Computed values

Task: estimate the GGA-PBEsol result for rhombohedral MgSc2O (R-3m, no. 166).
Answer: electronic density of states near the Fermi level (within about 0.2 eV) 0.598 states/eV per atom, mean Fermi speed 2.584 10⁵ m/s, GH 42.08 GPa, Young's modulus (Voigt–Reuss–Hill average) 107.5 GPa, elastic tensor component C11 179.9 GPa and elastic tensor component C12 33.55 GPa

Task: estimate the MACE-MPA-0+D3(BJ) (machine-learned potential) result for Zn2Hg2STe3 (P3m1).
Answer: minimum optical phonon frequency ω_min at the Γ point (imaginary modes negative) 17.01 cm⁻¹

Task: estimate the MACE-MPA-0 (machine-learned potential) result for trigonal Ti3IrPt2Si3 (P3m1, no. 156).
Answer: bulk modulus K 137 GPa

Q: What does PET-MAD-S 1.6 (machine-learned potential) give for hexagonal Hf3Zr3RhSb2 (P-62m, no. 189) (remark: without LO-TO splitting)?
A: The maximum zone-center phonon frequency (no LO-TO splitting) is 191 cm⁻¹.

Q: What does AM05 give for monoclinic InAl5N5Sb (Cm, no. 8)?
A: The electronic density of states near the Fermi level (within about 0.4 eV) is 0.130 states/eV per atom.

Q: What does OFR2 give for orthorhombic La2LuSn2 (Immm, no. 71) (remark: doubtful: it includes the strain energy of another functional's geometry)?
A: The enthalpy of formation is -0.74 eV/atom.

Q: What does GGA-PBEsol give for Ba2ZrS2Te2 (I4/mmm) (-3% uniaxial strain along [001])?
A: The strain energy per atom is 7.740 meV atom⁻¹ and the uniaxial stress (tension positive) is -2.780 GPa.

Q: What does r²SCAN give for Ca2Al2O5 (Ima2) (at 8 GPa)?
A: The cell volume per atom is 10.8 Å³ per atom.

Task: estimate the SCAN result for tetragonal Ti2Si (I4/mcm, no. 140).
Answer: electronic density of states near the Fermi level (within about 0.2 eV) 0.455 states/eV per atom

Q: What does r²SCAN give for monoclinic Ag2SiSe3 (Cc, no. 9)?
A: The electron effective mass m* is 0.13 m_e.

Task: estimate the SCAN+rVV10 result for Ba2InO4 (I4/mmm).
Answer: cell volume per atom 16.7 Å³ per atom

Task: estimate the r²SCAN result for tetragonal V5Mo3 (P4/mmm, no. 123) (-1.2% uniaxial strain along [001]).
Answer: electronic density of states near the Fermi level (within about 0.2 eV) 1.015 states/eV per atom, strain energy per atom 1.556 meV atom⁻¹ and uniaxial stress (tension positive) -3.337 GPa